Simulation summary

With harmonic transition-state theory on optB88-vdW//rev-vdW-DF2, we obtain for the reaction Rh(EtCp)(CO)2* → Rh(cyclo[C(CHCH3)CHCHCHCH])(CO)2* + H* on Rh(111) precovered with 7.6 CO per nm² (1.57 nm² cell) (remark: the same calculation in rev-vdW-DF2 missed its lab check on clean surfaces' barriers; may be too fast, as any rise to the separated fragments isn't counted) a log10(k_f/s⁻¹) at 200 °C of 5.2, a log10(k_f/s⁻¹) at 300 °C of 6.4 and a log10(k_f/s⁻¹) at 400 °C of 7.2.
Calculations on the dissociation step *CH3OH → *CH3 + *OH on Br/Mo(321) with 6.3 Br atoms per nm² already on the surface (1.11 nm² cell) with harmonic transition-state theory on RPBE//rev-vdW-DF2 (remark: a structure isn't fully relaxed; the layer rearranges into a higher form than its reference, and a lower one may exist; a lower path, on which other bonds change too, may exist) yield a log10(k_f/s⁻¹) at 200 °C of 6.7, a log10(k_f/s⁻¹) at 300 °C of 8.2, a log10(k_f/s⁻¹) at 400 °C of 9.3 and a lg(k_rev/s⁻¹) at 300 °C, site-normalised, unit coverages of -3.4.
Calculations on the reaction Ir(EtCp)(CO)2* → Ir(EtCp)(CO)* + CO* on Ir(111) precovered with 7.4 O per nm² (1.61 nm² cell) with harmonic transition-state theory on r²SCAN+rVV10//rev-vdW-DF2 (remark: the same calculation in rev-vdW-DF2 missed its lab check on clean surfaces' barriers; the saddle has no imaginary mode on a rigid slab; may be too fast, as any rise to the separated fragments isn't counted) yield a log10(k_f/s⁻¹) at 200 °C of 7.2, a log10(k_f/s⁻¹) at 300 °C of 8.1, a log10(k_f/s⁻¹) at 400 °C of 8.8 and a log10 of the probability of reaction per impinging gas molecule at 300 °C, provided the layer does not block it of 0.0.
Calculations on the MoCl5* + H* → MoCl4* + HCl* step on the (110) facet of tetragonal-phase MoSi2 with Mo/Si termination with harmonic transition-state theory on optB88-vdW//rev-vdW-DF2 (remark: the same calculation in rev-vdW-DF2 missed its lab check on barriers; the saddle is only one stage's, and another may be higher; DFT didn't follow the whole path) yield a log10 of the forward rate constant in s⁻¹ at 200 °C, per site at unit coverages of -8.3, a log10 of the forward rate constant in s⁻¹ at 300 °C, per site at unit coverages of -4.5, a log10 of the forward rate constant in s⁻¹ at 400 °C, per site at unit coverages of -1.9 and a lg(k_rev/s⁻¹) at 300 °C, site-normalised, unit coverages of 1.0.
Calculations on CHCHCH(ads) → C2H2(ads) + CH(ads) on C54-TiSi2(131), Si/Ti-terminated, Miller indices referred to axes a < b < c with harmonic transition-state theory on optB88-vdW//rev-vdW-DF2 (remark: the same calculation in rev-vdW-DF2 missed its lab check on barriers; a much lower path may exist) yield a log10(k_f/s⁻¹) at 200 °C of 0.5, a log10(k_f/s⁻¹) at 300 °C of 2.7, a log10(k_f/s⁻¹) at 400 °C of 4.3 and a lg(k_rev/s⁻¹) at 300 °C, site-normalised, unit coverages of 1.6.
With harmonic transition-state theory on RPBE//rev-vdW-DF2, we obtain for the reaction cyclo[C(CH3)(NCH3)N(CH3)SiH]* → SiHC(CH3)(NCH3)2* on Ni/Si-terminated NiSi(010) (axes b < a < c) a log10(k_f/s⁻¹) at 200 °C of 10.0, a log10(k_f/s⁻¹) at 300 °C of 10.5, a log10(k_f/s⁻¹) at 400 °C of 10.9 and a log10 k_r (s⁻¹) for the reverse reaction at 300 °C of 9.0.
With harmonic transition-state theory on RPBE//rev-vdW-DF2, we obtain for the dissociation of adsorbed CH2CH(CH2)NC(CH3)NC(CH2)CH2 into adsorbed CH3CNCH(CH2)CH2 and CH2C(CH2)N on the Al-terminated NiAl(100) surface a log10(k_f/s⁻¹) at 200 °C of 1.1, a log10(k_f/s⁻¹) at 300 °C of 3.1, a log10(k_f/s⁻¹) at 400 °C of 4.5 and a lg(k_rev/s⁻¹) at 300 °C, site-normalised, unit coverages of -5.0.
With harmonic transition-state theory on r²SCAN+rVV10//rev-vdW-DF2, we obtain for the reaction Co(acac)2* → Co(acac)* + acac* on Co/Si-terminated CoSi(100) precovered with 20.5 Co per nm² (1.56 nm² cell, acac: acetylacetonate) (remark: the same calculation in rev-vdW-DF2 missed its lab check on clean surfaces' barriers; the energy of spin polarization is rev-vdW-DF2's; only an estimate, as no saddle converged; the slab's lower magnetic state isn't used; may be too fast, as any rise to the separated fragments isn't counted; may be off by tenths of an eV, from the treatment of spin; may be bound too weakly, as this method favours another spin) a log10(k_f/s⁻¹) at 200 °C of 3.2, a log10(k_f/s⁻¹) at 300 °C of 4.8 and a log10(k_f/s⁻¹) at 400 °C of 6.0.
Calculations on the reaction Ru(C2H5)Cp(CO)2* → Ru(C2H4)Cp(CO)2* + H* on Ru(10-11) with harmonic transition-state theory on optB88-vdW//rev-vdW-DF2 (remark: the same calculation in rev-vdW-DF2 missed its lab check on barriers; the barrier may be far too high, as the path may not begin at the reactant's lowest pose) yield a log10(k_f/s⁻¹) at 200 °C of 5.8, a log10(k_f/s⁻¹) at 300 °C of 7.1 and a log10(k_f/s⁻¹) at 400 °C of 7.9.
Calculations on loss of SiH3 from adsorbed Si3H8, giving SiH3SiH2* and SiH3*, on Si-terminated CoSi2(111) already carrying 1.8 PF3 per nm² (1.12 nm² cell) with harmonic transition-state theory on optB88-vdW//rev-vdW-DF2 (remark: the same calculation in rev-vdW-DF2 missed its lab check on clean surfaces' barriers) yield a log10(k_f/s⁻¹) at 200 °C of 1.2, a log10(k_f/s⁻¹) at 300 °C of 2.9, a log10(k_f/s⁻¹) at 400 °C of 4.2 and a log10 of the probability of reaction per impinging gas molecule at 300 °C, provided the layer does not block it of -7.2.
With harmonic transition-state theory on RPBE//rev-vdW-DF2, we obtain for the reaction Al(N(CH3)2)(EtCp)* → Al(EtCp)* + N(CH3)2* on Al-terminated Ni2Al3(10-11) a log10(k_f/s⁻¹) at 200 °C of 6.9, a log10(k_f/s⁻¹) at 300 °C of 8.0, a log10(k_f/s⁻¹) at 400 °C of 8.8 and a lg(k_rev/s⁻¹) at 300 °C, site-normalised, unit coverages of 1.2.
With harmonic transition-state theory on rev-vdW-DF2, we obtain for the reaction HfH(cyclo[CCHCHCHCH])Cp(NH)Cl* → HfH(cyclo[CCHCHCHCH])Cp(NH)* + Cl* on Hf/N-terminated HfN(100) (remark: this method missed its lab check on barriers) a log10(k_f/s⁻¹) at 200 °C of 10.7, a log10(k_f/s⁻¹) at 300 °C of 11.0, a log10(k_f/s⁻¹) at 400 °C of 11.2 and a lg(k_rev/s⁻¹) at 300 °C, site-normalised, unit coverages of 9.4.
Calculations on the reaction Ni(CH3N(CH3)CH2CHN(CH3)CH3)Cl2* → NiCl2* + CH3N(CH3)CH2CHN(CH3)CH3* on Ni-terminated δ-Ni2Si(100) (axes b < a < c) with harmonic transition-state theory on optB88-vdW//rev-vdW-DF2 (remark: the same calculation in rev-vdW-DF2 missed its lab check on barriers) yield a log10(k_f/s⁻¹) at 200 °C of 12.4, a log10(k_f/s⁻¹) at 300 °C of 12.4, a log10(k_f/s⁻¹) at 400 °C of 12.5 and a lg(k_rev/s⁻¹) at 300 °C, site-normalised, unit coverages of 9.2.